Simulation summary

Formula & Space group & Case & Theory & Remark & Result \\
\hline
Al3 Sc1 & Pm-3m, #221 & L12 structure, in tension along [110], other stresses relaxed & r2SCAN meta-GGA & - & transverse strain (along [001], at 1% tensile strain) -0.2 %; transverse strain (along [001], at 2.5% tensile strain) -0.4 %; transverse strain (along [001], at 5% tensile strain) -0.9 %; transverse strain (along [001], at 7.5% tensile strain) -1.6 %; transverse strain (along [001], at 10% tensile strain) -2.6 %; transverse strain (along [001], at 12.5% tensile strain) -3.5 % \\
Si-O scission by HF with HOAc (aqueous, SiO2 modeled as the cluster Si(OSiH3)F2-OSiH3) & - & 3 further explicit waters, etchant at 1 mol/L, its parts already together, an alternative to the lowest path found, associative path & r²SCAN-D4/SMD//B3LYP-D4 & this method missed its lab check & Gibbs energy barrier at 25 °C (largest rise from the reactants or any minimum reached first) 40.2 kJ/mol \\
RhBe & Pm-3m & r2SCAN structure & HSE06 hybrid DFT & - & product ρλ of resistivity and mean free path (constant mean free path) 6.23 ×10⁻¹⁶ Ω m² \\
Ca2 Mg1 Pt2 & Immm, #71 & (100) top surface, current along [010], single crystal with fully diffuse surfaces & r²SCAN + a Boltzmann size-effect model & not checked against measurements; its bulk resistivity comes from a calculation that missed its lab check & thin-film resistivity at 295 K (5 nm thick) 16.9 μΩ cm; thin-film resistivity at 295 K (10 nm thick) 13.1 μΩ cm; thin-film resistivity at 295 K (20 nm thick) 10.9 μΩ cm \\
single Mo atom adsorbed on monolayer 1T-HfS2 & - & - & GGA-PBEsol & the same calculation in r2SCAN+rVV10 missed its lab check on barriers; assumes that the spin changes freely along the path & hopping diffusion barrier in the easiest direction 1.553 eV \\
single Re atom on free-standing graphene with a six-atom vacancy (one ring removed) whose 6 edge atoms are each terminated by one H & - & - & rev-vdW-DF2 on r²SCAN+rVV10 geometries & the same calculation in r2SCAN+rVV10 missed its lab check; a second code binds it more weakly; a lower state that displaces an atom of the sheet isn't counted & binding energy (at its deepest site, against the free atom, positive if bound) 0.55 eV \\
MoOBr adsorbed on the Mo (110) facet & - & - & r²SCAN+rVV10//rev-vdW-DF2 & the same calculation in rev-vdW-DF2 missed its lab check & adsorption energy (negative if bound) -6.11 eV; formation energy (against Mo(s), HBr(g), H2O(g) and H2(g)) -2.92 eV \\
aqueous cleavage of the Sn-O bond of Sn(OH)3-OGa(OH)2(H2O) (a cluster model of an oxide of In, Ga, Zn or Sn, such as IGZO or ITO) by acid hydrolysis with H3O⁺ & - & 3 further explicit waters, etchant at 1 mol/L, hydrolysis & r²SCAN-D4/SMD//B3LYP-D4 & this method missed its lab check; the change with temperature is unreliable; the metal has fewer neighbors than in many solids, so may react far more easily than its film; the metal may hold too few waters; ωB97M-V's barriers on metals are below measured ones; forms with a further bridge, which can be much lower, were left out & log10 of the Eyring rate per bond in s⁻¹ (80 °C, 1 mol/L of etchant) 6.8; log10 of the Eyring rate per bond in s⁻¹ (160 °C, 1 mol/L of etchant) 7.9 \\
gaseous AlMe2(OiPr) & - & name: isopropoxodimethylaluminium (DMAI) & PBE0-D3(BJ)//ωB97X-D3(BJ) & not checked against measurements & vertical ionization energy 9.31 eV; adiabatic ionization energy 8.77 eV \\
the gas-phase dissociation SnMe2(OH)2⁻ → SnMe2(OH)⁻ + OH & - & - & ωB97M-V//ωB97X-D3(BJ) & not checked against measurements & dissociation energy at 0 K 2.19 eV \\
amorphous In-Ga-Zn oxide (In:Ga:Zn = 1:1:4) & - & In atom (bonded to 5 O; 3.78 Å from the defect) at an O vacancy (charge +2; the missing O was bonded to 1 In and 3 Zn; nearest metals In at 1.6 Å, Zn at 2.5 Å, Zn at 2.5 Å, Zn at 2.7 Å and Ga at 3.0 Å) & LAK on r²SCAN geometries & such values missed their lab check, which had only other elements; a learned potential made the glass & quadrupole coupling C_Q of ¹¹⁵In 161 MHz \\
ordered Hf0.5Zr0.5O2 & Pc, #7 & complex formed by the H interstitial and a Zr monovacancy, polar orthorhombic phase, Hf and Zr in alternate (001) planes, charge -1, C1 symmetry, local vibrational mode: the 3rd highest of 3, mainly a stretch of O-O & r2SCAN meta-GGA & its lab check passed, but had no case like this & harmonic wavenumber 854 cm-1; harmonic wavenumber (¹⁸O in place of ¹⁶O at the defect's O) 829 cm-1; harmonic wavenumber (¹⁸O in place of ¹⁶O at an O 1.48 Å from the defect's O) 832 cm-1 \\
bare cubic TaN(100), distorted & - & O atom (bonded to O, and to Ta of the surface; one of 2 alike) of intact adsorbed O2, coverage 0.65 per nm² & r²SCAN on r²SCAN+rVV10 geometries & the thin slab distorts; the surface is metastable, as it has a lower form; at best metastable, as a reacted form is lower & Bader charge of O (ground state) -0.58 e; Bader charge of O (with the core hole, counting its charge) -0.44 e; adsorbate's gain of Bader electrons with the core hole (which overstates the charge transfer) 0.84 \\
a free-standing (001) film of 6 cation layers cut from polar orthorhombic (Pca21) HfO2 & - & polar axis c, at +1.5% biaxial strain, with 1 × (OH⁻ added on the positive face and H⁺ added on the negative face) per 27 Å² cell & r²SCAN+rVV10 & not checked against measurements & mean cation Bader charge in cation layer 1 (counted from the polarization's positive face) 2.62 e; mean cation Bader charge in cation layer 2 (counted from the polarization's positive face) 2.66 e; mean cation Bader charge in cation layer 3 (counted from the polarization's positive face) 2.67 e; mean cation Bader charge in cation layer 4 (counted from the polarization's positive face) 2.67 e; mean cation Bader charge in cation layer 5 (counted from the polarization's positive face) 2.66 e; mean cation Bader charge in cation layer 6 (counted from the polarization's positive face) 2.62 e \\
reaction 3 Ir(Me-amd)(CO)2(g) + 10 SiH2I2(g) → Ir3Si5(s) + 5 SiI4(g) + 3 CH3CHNCH3(g) + 3 CH2NH(g) + 6 CO(g) + 17/2 H2(g) & - & Me-amd: N,N'-dimethylacetamidinate & optB88-vdW//rev-vdW-DF2 & this method missed its lab check, putting depositions too far uphill & electronic reaction energy 1.64 eV; reaction free energy with each gas at 1 bar (200 °C) -5.81 eV; reaction free energy with each gas at 1 bar (300 °C) -7.20 eV; reaction free energy with each gas at 1 bar (400 °C) -8.60 eV \\
gaseous SeCl2 & - & - & PBE0-D3(BJ) & - & dipole moment 1.07 D; HOMO energy -7.01 eV; calculated HOMO-LUMO gap 4.31 eV; zero-point energy 6.0 kJ/mol; standard entropy at 298 K 295 J/(mol K); harmonic wavenumber of the strongest infrared band 414 cm-1 \\
SiOCH model surface of methylated a-SiO2 (2.8 Si-CH3/nm², 1.4 OH/nm²) & - & reaction O-[C5H10F3Si]* + Ru(EtCp)2 → O-Ru(EtCp)* + [C5H10F3Si]EtCp (Ru(EtCp)2 = bis(ethylcyclopentadienyl)ruthenium) at a full inhibitor layer of (dimethylamino)dimethyl(3,3,3-trifluoropropyl)silane (bound by SiMe2(C2H4CF3)(NMe2) + H* → SiC5H10F3* + C2H7N; 0.7 per nm²), 1.45 nm² cell & ωB97M-V//r²SCAN+rVV10 & not checked against measurements; a higher saddle may lie on the way; from a constrained structure, not a true saddle; one patch of a glass that a learned potential made; the slab may have a lower form & transition-state energy (relative to the separated reactants) 2.69 eV; activation barrier (from the adsorbed state) 3.51 eV \\
amorphous InGaZnO4 with 6.9 OH groups/nm² & - & Cl atom (in ClMoO2; bonded to Mo) of reacted MoO2Cl2 (split into ClMoO2 (on O) and Cl (on Ga)), coverage 0.86 per nm² & HSE06 ΔSCF on r²SCAN+rVV10 geometries & its lab check passed, but had no case like this; one small patch, and a learned potential made the glass; the surface is metastable, as it has a lower form; other products may be lower & core-level Cl 2p3/2 binding energy (from the vacuum level of the adsorbate-free surface, calibrated to one measured line) 204.62 eV \\
an isolated pair of neutral La atoms & - & lowest electronic state found, relative to the separate atoms & scalar-relativistic r²SCAN & not checked against measurements; r2SCAN's free La atom has a configuration that isn't the lowest in CCSD(T) & interaction energy (1.2 Å apart) 156.0 eV; interaction energy (1.3 Å apart) 109.8 eV; interaction energy (1.4 Å apart) 76.38 eV; interaction energy (1.5 Å apart) 51.86 eV; interaction energy (1.6 Å apart) 34.28 eV; interaction energy (1.8 Å apart) 13.97 eV \\
gaseous Ga(nacnac) & - & nacnac: N,N'-dimethyl-2,4-pentanediiminato & PBE0-D3(BJ) & - & Ga-N distance (centre to ligand) 2.043 Å; intrinsic atomic orbital charge on the central Ga 0.20 e; Bader charge on the central Ga 0.59 e \\
interstitial In atom in sp²-bonded a-BN & - & charge +3, Fermi level at mid-gap, mean over cells' lowest sites & DD-PBE0 on r²SCAN geometries & not checked against measurements; the glass is a bond-switching model; the glass settled further in some cells; charge or spin leaves the guest in some cells; an electronic state is unsure; this method may prefer other sites & solution energy (against a free In atom) 2.04 eV \\
CH2C(CH2)NH2 adsorbed on Al-terminated theta-CuAl2(001) & - & - & optB88-vdW//rev-vdW-DF2 & the same calculation in rev-vdW-DF2 missed its lab check & formation energy (against CH4(g), NH3(g) and H2(g)) 2.07 eV \\
gas-phase ion-pair formation e⁻ + AlMe(AsH3) → Al(AsH3)⁺ + CH3⁻ + e⁻ & - & - & PBE0-D3(BJ)//ωB97X-D3(BJ) & not checked against measurements & thermochemical threshold energy at 0 K 8.36 eV \\
splitting of Ru(acac)2 adsorbed on Ru(10-11) into surface-bound Ru(CH3C(O)CHC(CH2)O)(acac) and one H adatom & - & acac: acetylacetonate & rev-vdW-DF2 & this method puts whole depositions too far uphill & reaction energy (each species adsorbed separately) -0.72 eV \\